CaZnGa3 (space group #119) / r2SCAN meta-GGA / density of states within about 0.4 eV of the Fermi energy: 0.205 states/eV per atom
Cd2Mn3O8 (space group #12), (110) surface plane, 10.0 Å thick / GGA-PBEsol (remark: not the ground state) / E_surf: 1.1 J m-2
CoRh7Al8 (space group I4/mmm), close pair / HISS (remark: doubtful: it includes the strain energy of another functional's geometry) / pair interaction energy E_int (negative values indicate attraction): -0.040 eV
LuScS2Br2 (space group #25), isolated sheet, 2-layer / r²SCAN+D3(BJ) / electron effective mass m*: 1.16 m₀